a mean-field microkinetic model on rev-vdW-DF2 (worse than guessing on published processes) run on thermal ALD of CoAl on Al/Co-terminated CoAl(110) from CoCp(CO)2, then AlH3(N(CH3)3), doses: 10 Pa for 2 s then 100 Pa for 10 s, with 5 s purges (remark: this model missed its lab check; the model has no sink for the precursor's carbon, so any that stays limits growth; the cycles deposit an excess of the co-reactant's metal, with solid AlN favoured; the co-reactant alone keeps depositing its own metal) finished: net Al deposition per ALD cycle at 200 °C = 83000 atoms/nm², net Co deposition per ALD cycle at 200 °C = 0.00 atoms/nm²
a mean-field microkinetic model on r²SCAN+rVV10//rev-vdW-DF2 (worse than guessing on published processes) run on thermal atomic layer deposition of Al3Sc on Al/Sc-terminated Al3Sc(111) using Sc(Me-amd)3 followed by Al(CH3)3 and then H2, doses: 10 Pa for 2 s then 100 Pa for 10 s then 100 Pa for 10 s, with 5 s purges, Me-amd: N,N'-dimethylacetamidinate (remark: this model missed its lab check; the precursor already loosens a ligand as it lands; the model has no sink for the precursor's carbon, so any that stays limits growth; saturation is unsure, as dense layers rebuild the surface; the cycles deposit an excess of the co-reactant's metal, with solid AlN favoured; the co-reactant alone keeps depositing its own metal) finished: net Al deposition per ALD cycle at 300 °C = 2.5 atoms/nm², net Sc deposition per ALD cycle at 300 °C = 0.00 atoms/nm², net Al deposition per ALD cycle at 400 °C = 71 atoms/nm², net Sc deposition per ALD cycle at 400 °C = 0.0053 atoms/nm²
a mean-field microkinetic model on RPBE//rev-vdW-DF2 (worse than guessing on published processes) run on RuAl-on-RuAl(100) thermal ALD (Al-terminated starting surface, RuF5 pulse, then AlCl3 pulse, then H2 pulse), doses: 10 Pa for 2 s then 100 Pa for 10 s then 100 Pa for 10 s, with 5 s purges (remark: this model missed its lab check; saturation is unsure, as dense layers rebuild the surface; etching; that may be false, as this functional puts deposition too far uphill; etching may be this functional's error) finished: net Al deposition per ALD cycle at 400 °C = -0.19 atoms/nm², net Ru deposition per ALD cycle at 400 °C = -0.19 atoms/nm²
a mean-field microkinetic model on r²SCAN+rVV10//rev-vdW-DF2 (worse than guessing on published processes) run on three-pulse thermal ALD process for NiAl with NiCl2 first, Al(CH3)2Cl second and H2 third on Al- and Ni-co-terminated NiAl(110), doses: 10 Pa for 2 s then 100 Pa for 10 s then 100 Pa for 10 s, with 5 s purges (remark: this model missed its lab check; growth from the precursor alone may be false; self-limited growth, off the film's composition) finished: net Al deposition per ALD cycle at 200 °C = 1.4 atoms/nm², net Ni deposition per ALD cycle at 200 °C = 4.3 atoms/nm²
a mean-field microkinetic model on optB88-vdW//rev-vdW-DF2 (worse than guessing on published processes) run on thermal ALD of IrAl on Al/Ir-terminated IrAl(110) from IrH(PF3)4, then Al(CH3)2Cl, then H2, doses: 10 Pa for 2 s then 100 Pa for 10 s then 100 Pa for 10 s, with 5 s purges (remark: this model missed its lab check; growth from the precursor alone may be false; no growth of IrAl, with solid AlP favoured; that may be false, as this functional puts deposition too far uphill; not yet steady) finished: net Al deposition per ALD cycle at 200 °C = 0.0060 atoms/nm², net Ir deposition per ALD cycle at 200 °C = 0.00 atoms/nm²
a mean-field microkinetic model on r²SCAN+rVV10//rev-vdW-DF2 (worse than guessing on published processes) run on thermal ALD of RhAl on Al/Rh-terminated RhAl(110) from Rh(Me-amd)(CO)2, then AlH3(N(CH3)3), doses: 10 Pa for 2 s then 100 Pa for 10 s, with 5 s purges, Me-amd: N,N'-dimethylacetamidinate (remark: this model missed its lab check; growth from the precursor alone may be false; the precursor already loosens a ligand as it lands; the model has no sink for the precursor's carbon, so any that stays limits growth; unlimited, CVD-like growth from an endless supply of gas, off the film's composition, with solid C favoured; the co-reactant alone keeps depositing its own metal) finished: net Al deposition per ALD cycle at 300 °C = 11000 atoms/nm², net Rh deposition per ALD cycle at 300 °C = 18000 atoms/nm², net Al deposition per ALD cycle at 400 °C = 470000 atoms/nm², net Rh deposition per ALD cycle at 400 °C = 22000 atoms/nm²
a mean-field microkinetic model on RPBE//rev-vdW-DF2 (worse than guessing on published processes) run on thermal ALD of CuAl2 on Al-terminated θ-CuAl2(001) from [Cu(Me-amd)]2, then AlH3(N(CH3)3), doses: 10 Pa for 2 s then 100 Pa for 10 s, with 5 s purges, Me-amd: N,N'-dimethylacetamidinate (remark: this model missed its lab check; growth from the precursor alone may be false; the precursor already loosens a ligand as it lands; the model has no sink for the precursor's carbon, so any that stays limits growth; saturation is unsure, as dense layers rebuild the surface; the cycles deposit an excess of the co-reactant's metal, off the film's composition, with solid AlN favoured; the co-reactant alone keeps depositing its own metal) finished: net Al deposition per ALD cycle at 100 °C = 16000 atoms/nm², net Cu deposition per ALD cycle at 100 °C = 2.3 atoms/nm²
a mean-field microkinetic model on rev-vdW-DF2 (worse than guessing on published processes) run on Al3Ta-on-Al3Ta(110) thermal ALD (Al-terminated starting surface, Ta(CH3)3Cl2 pulse, then AlCl3 pulse, then H2 pulse), doses: 10 Pa for 2 s then 100 Pa for 10 s then 100 Pa for 10 s, with 5 s purges (remark: this model missed its lab check; growth from the precursor alone may be false; the model has no sink for the precursor's carbon, so any that stays limits growth; saturation is unsure, as dense layers rebuild the surface; no growth of Al3Ta, with solid TaC favoured; that may be false, as this functional puts deposition too far uphill; the precursor alone deposits more if its residues can form a compound) finished: net Al deposition per ALD cycle at 400 °C = 0.00 atoms/nm², net Ta deposition per ALD cycle at 400 °C = 0.00 atoms/nm²
a mean-field microkinetic model on r²SCAN+rVV10//rev-vdW-DF2 (worse than guessing on published processes) run on thermal atomic layer deposition of Al3Ti on the aluminum-terminated (110) surface of Al3Ti from Ti(N(CH3)2)4, AlI3 and H2 pulsed in that order, doses: 10 Pa for 2 s then 100 Pa for 10 s then 100 Pa for 10 s, with 5 s purges (remark: this model missed its lab check; the model has no sink for the precursor's carbon, so any that stays limits growth; saturation is unsure, as dense layers rebuild the surface; no growth of Al3Ti, with solid TiC favoured; that may be false, as this functional puts deposition too far uphill; not yet steady) finished: net Al deposition per ALD cycle at 200 °C = 0.0075 atoms/nm², net Ti deposition per ALD cycle at 200 °C = 0.00 atoms/nm², net Al deposition per ALD cycle at 300 °C = 0.0068 atoms/nm², net Ti deposition per ALD cycle at 300 °C = 0.00 atoms/nm²
a mean-field microkinetic model on r²SCAN+rVV10//rev-vdW-DF2 (worse than guessing on published processes) run on thermal atomic layer deposition of TiAl on the Al-terminated (110) surface of γ-TiAl by sequential exposure to TiF4 and Al(CH3)3, doses: 10 Pa for 2 s then 100 Pa for 10 s, with 5 s purges (remark: this model missed its lab check; saturation is unsure, as dense layers rebuild the surface; the slab's lower magnetic state isn't used; no growth of TiAl, with solid TiC favoured; that may be false, as this functional puts deposition too far uphill) finished: net Al deposition per ALD cycle at 100 °C = 0.00 atoms/nm², net Ti deposition per ALD cycle at 100 °C = 0.00 atoms/nm²